Task: estimate the r2SCAN-D4//ωB97X-D3(BJ) result for gaseous SiCl3(NEtMe) (name: trichloro(ethylmethylamino)silane) (remark: not checked against measurements).
Answer: first vertical ionization energy 8.70 eV, adiabatic ionization potential 8.17 eV, EA (adiabatic) 0.39 eV and VDE of the anion 2.42 eV

Task: estimate the PBE0-D3(BJ)//ωB97X-D3(BJ) result for gaseous Ag(CNMe) (name: (methyl isocyanide)silver) (remark: not checked against measurements).
Answer: first vertical ionization energy 5.75 eV, adiabatic ionization potential 5.48 eV, vertical EA 0.18 eV, adiabatic electron affinity (optimised anion fragmented but still loosely held together) 1.26 eV and VDE of the anion (dissociated into weakly bound fragments) 1.55 eV

Task: estimate the B2GP-PLYP-D3(BJ)//ωB97X-D3(BJ) result for gaseous HNEtMe (name: ethylmethylamine).
Answer: first vertical ionization energy 8.79 eV and adiabatic ionization potential 8.04 eV

Q: What does ωB97M-V//ωB97X-D3(BJ) give for gaseous BH3(py) (name: trihydrido(pyridine)boron) (remark: not checked against measurements)?
A: The first vertical ionization energy is 9.69 eV, the adiabatic ionization potential is 8.42 eV, the vertical EA is 0.20 eV, the EA (adiabatic) is 0.53 eV and the VDE of the anion is 0.64 eV.

Q: What does PBE0-D3(BJ)//ωB97X-D3(BJ) give for gaseous WCp2H2 (name: bis(cyclopentadienyl)dihydridotungsten) (remark: not checked against measurements)?
A: The first vertical ionization energy is 6.19 eV and the adiabatic ionization potential is 6.05 eV.

Q: What does r2SCAN-D4//ωB97X-D3(BJ) give for gaseous Al(NH2)2 (name: diamidoaluminium) (remark: not checked against measurements)?
A: The first vertical ionization energy is 7.85 eV, the adiabatic ionization potential is 6.77 eV, the vertical EA is 0.57 eV, the EA (adiabatic) is 0.87 eV and the VDE of the anion is 1.15 eV.

Task: estimate the PBE0-D3(BJ)//ωB97X-D3(BJ) result for gaseous Ru(OMe)2 (name: dimethoxoruthenium) (remark: not checked against measurements).
Answer: first vertical ionization energy 8.18 eV, vertical EA 1.17 eV, EA (adiabatic) 1.32 eV and VDE of the anion 1.46 eV

Task: estimate the ωB97M-V//ωB97X-D3(BJ) result for gaseous BEt2 (name: diethylboron) (remark: not checked against measurements).
Answer: first vertical ionization energy 6.96 eV, vertical EA 0.05 eV, EA (adiabatic) 0.28 eV and VDE of the anion 0.47 eV

Q: What does ωB97M-V//ωB97X-D3(BJ) give for gaseous SeCl(OMe) (name: chloro(methoxo)selenium) (remark: not checked against measurements)?
A: The first vertical ionization energy is 9.03 eV, the adiabatic ionization potential is 8.69 eV, the vertical EA is 0.05 eV, the EA (adiabatic) is 1.69 eV and the VDE of the anion is 3.60 eV.

Task: estimate the ωB97M-V//ωB97X-D3(BJ) result for gaseous SiHBr3 (name: tribromosilane).
Answer: first vertical ionization energy 10.79 eV and adiabatic ionization potential 10.31 eV

Q: What does r2SCAN-D4//ωB97X-D3(BJ) give for gaseous HfCp2Cl2 (name: dichlorobis(cyclopentadienyl)hafnium) (remark: not checked against measurements)?
A: The first vertical ionization energy is 8.19 eV, the adiabatic ionization potential is 7.99 eV, the vertical EA is 0.25 eV, the EA (adiabatic) is 0.65 eV and the VDE of the anion is 0.97 eV.

Q: What does r2SCAN-D4//ωB97X-D3(BJ) give for gaseous Si(iPr)4 (name: tetraisopropylsilane) (remark: not checked against measurements)?
A: The first vertical ionization energy is 8.39 eV and the adiabatic ionization potential is 7.84 eV.